Calculated properties

Within HSE06 on r2SCAN geometries, a Zn atom (bonded to 4 O at 1.89 to 2.06 Å) in non-crystalline InGaZnO4 formed by cooling at 270 kelvin per picosecond (defect-free, melt-quenched sample 8) (remark: such values missed their lab check; a learned potential made the glass) is found to have a ⁶⁷Zn quadrupole coupling constant (C_Q) of -24.6 MHz.